Calculated properties

Calculations on the gas-phase reaction SiMe3I → SiMe3 + I with PBE0-D3(BJ) yield a r(Si-I), leaving ligand, reactant geometry of 2.475 Å, a sum of Wiberg-Mayer bond orders to the leaving ligand of 0.91, a relaxed force constant of the bond that breaks of 164 N/m, a total Bader charge of the departing ligand in the reactant complex of -0.66 e and a non-ZPE-corrected dissociation energy to fragments in their unrelaxed geometries of 370 kJ/mol.